First-principles data

crystal	symmetry	case	theory	near-Fermi-level density of states (DOS, window half-width ≈ 0.2 eV) [states/eV per atom]
Sr2Pt2In(010) surface	C2/c, #15	t_film = 11.9 Å	r2SCAN meta-GGA	0.418